DFT results

Crystal & Space group & Method & Remark & Formation energy [eV/atom] \\
\hline
C10H12N2O4 & P-1 & HSE06+D3(BJ) & doubtful: it includes the strain energy of another functional's geometry & -0.4 \\
Hf11Ru & Immm & PET-OMAD-S (machine-learned potential) & - & -0.1 \\
Sn3SSe5 & Cm & r2SCAN+rVV10 & doubtful: it includes the strain energy of another functional's geometry & -0.5 \\
Pb2MgZnTe4 & Pmmm & SevenNet-0 (machine-learned potential) & - & -0.4 \\
Ni3CuSn3 & Cm & DFT (LDA) & doubtful: it includes the strain energy of another functional's geometry & -0.2 \\
NaCrHfTe4 & Cm & DFT (r2SCAN) & - & -0.8 \\
CrFe3 & R-3m & MACE-MPA-0 (machine-learned potential) & - & 0.1 \\
Re2Se3Te & P-6m2 & r2SCAN+D3(BJ) & doubtful & -0.1 \\
Y4CoRhPd & P2/m & SevenNet-l3i5 (machine-learned potential) & - & -0.6 \\
ZrTaReMoS8 & Pmm2 & HSE06+D3(BJ) & - & -1.2 \\
In2B3NSb4 & R3m & WC & doubtful: it includes the strain energy of another functional's geometry & 0.4 \\
Ti4TaGe5 & P4/mmm & SCAN & - & -0.4 \\
Cu5RuAl6 & Cmmm & hybrid DFT (HSE06) & - & -0.4 \\
Li4HgP2 & R-3m & MACE-MPA-0 (machine-learned potential) & - & -0.5 \\
In2Ga3As5 & Cm & vdW-DF2 & - & -0.3 \\
ScPtCo2 & P4/mmm & AM05 & doubtful: it includes the strain energy of another functional's geometry & -0.3 \\
MoW2Se3Te3 & P3m1 & rev-vdW-DF2 & - & -0.1 \\
MgIrCuZn & Pmmm & optPBE-vdW & - & -0.3 \\
BaRh2Sn & P63/mmc & hybrid DFT (HSE06) & - & -0.6 \\
TaPd2 & Immm & optB88-vdW & - & -0.5 \\
TaIr & Pnma & DFT (PBEsol) & - & -0.6 \\
Al2B4PAs5 & Cm & DFT (PBEsol) & - & 0.0 \\
W2Ru4IrPt & P1 & DFT (PBEsol) & - & -0.3 \\
W2TiTe6 & P-6m2 & PET-OMat-S (machine-learned potential) & doubtful: it includes the strain energy of another functional's geometry & -0.2 \\